Simulation summary

crystal	symmetry	case	theory	remark	highest phonon wavenumber at q = 0 (without LO–TO splitting) [1/cm]
Mg2Cd2ZnTe5	R3m, #160	-	PET-OMAD-S (machine-learned potential)	without LO-TO splitting	272
Pd2Cu2InSn	I4mm, #107	-0.8% biaxial strain in the (110) plane	r2SCAN meta-GGA	without LO-TO splitting	206
In7N2P5	R3m, #160	-	SevenNet-l3i5 (machine-learned potential)	without LO-TO splitting	490
In2Ga2NSb3	P3m1, #156	-	HSE06 hybrid DFT	without LO-TO splitting	520
Rh2CoSb	I4/mmm	-	r2SCAN meta-GGA	without LO-TO splitting	225
ZrHf2SSe5	P3m1	-	HSE06+D3(BJ)	without LO-TO splitting	319
CdSnS2	P6_3mc, #186	-	rVV10	without LO-TO splitting	309
Ta2WCu	Fm-3m, #225	-	EAM (force field)	without LO-TO splitting	195
Nb2ZnC	P6_3/mmc, #194	-	PET-OMat-S (machine-learned potential)	without LO-TO splitting	639
WMoAl2	Pmmm, #47	-	optPBE-vdW	without LO-TO splitting	364
Sr2OIBr	Ima2, #46	+1.5% biaxial strain in the (100) plane, other dimensions held	GGA-PBEsol	without LO-TO splitting	459
BaBiAsO6	P312, #149	-	r2SCAN meta-GGA	without LO-TO splitting	658
AuBiOTe	Cmme, #67	at 3 GPa	PET-MAD-S 1.6 (machine-learned potential)	without LO-TO splitting	387
CaCu4Bi2	R-3m, #166	-	r2SCAN meta-GGA	without LO-TO splitting	168
dicopper tin trisulfide	Imm2, #44	at 3 GPa	r2SCAN meta-GGA	without LO-TO splitting	367
Au2ZnAsS4	I-42m, #121	-	PET-OMAD-S (machine-learned potential)	without LO-TO splitting	286
PoSe2	C2/m	-	rVV10	doubtful: it relaxed to a cell whose proportions differ from the given one's by over 8%; without LO-TO splitting	156
Y2Ni2Te	P-6m2	+2% biaxial strain in the (0001) plane, other dimensions held	HSE06 hybrid DFT	without LO-TO splitting	205
TiMo	Cmmm, #65	-	r2SCAN meta-GGA	without LO-TO splitting	237
TaSiC2	Pmn2_1, #31	-	GGA-PBEsol	without LO-TO splitting	757
NbMoSi4	C2/m, #12	at 6 GPa	GGA-PBEsol	without LO-TO splitting	412
RbAgTe	P4/nmm	-	HSE06 hybrid DFT	without LO-TO splitting	105
HgZnSeS	Cc, #9	-2.4% uniaxial strain along [010]	Stillinger-Weber (force field)	without LO-TO splitting	434
Au2Al	Cmc21	-	GGA-PBEsol	without LO-TO splitting	271